As on S's site in free-standing monolayer 1T-SnS2; HSE06 hybrid DFT (remark: such sites, shapes and spins missed their lab check); total magnetic moment (spin only) in charge state +2 1 μ_B; nearest-neighbour As–S distance in charge state +2 2.26 Å; q_Bader(As), charge state +2 0.23 e; total magnetic moment (spin only) in charge state +1 0.0 μ_B; nearest-neighbour As–S distance in charge state +1 2.28 Å; q_Bader(As), charge state +1 0.08 e
zinc-blende SiGe (F-43m), interstitial C, an ordered alloy, charge -1, spin 1/2, about Cs symmetry, nucleus: C with 2 Si at 1.78 Å and 1 Ge at 1.88 Å, part of the defect, 1.88 Å from the atom with the most spin; PBEsol on HSE06 geometries (remark: rough, as it's sensitive to the k-mesh); A_iso(¹³C) 1.66 MHz; ¹³C anisotropic hyperfine parameter b (A∥ = a + 2b) 1.50 MHz
wurtzite aluminum nitride (No. 186), vacancy on the N sublattice, spin magnetic moments of 0 and 1 μB in charge states +1 and 0, respectively; HSE06 hybrid DFT (remark: the carrier changes its orbital on the way; such barriers missed their lab check, and real ones can be far lower); nonradiative electron capture barrier in the Marcus approximation, charge state +1 before capture 0.05 eV
α-Al2O3 (R-3c), C on Al's site next to Ge on Al's site, charge +2, C3 symmetry, local vibrational mode: the highest of 2, 2-fold degenerate; r2SCAN meta-GGA; kinetic energy distribution (KED) fraction for the C atom in the defect 0.75; fraction of the mode's kinetic energy on an O atom 1.30 Å from the defect's C (largest fraction among 3 such atoms) 0.07; KE(O)/KE(mode) for O at 1.30 Å from defect C (2nd highest ratio of 3 such atoms) 0.07; kinetic energy distribution (KED) fraction for the 3rd most contributing of 3 O atoms located 1.30 Å from the defect C 0.07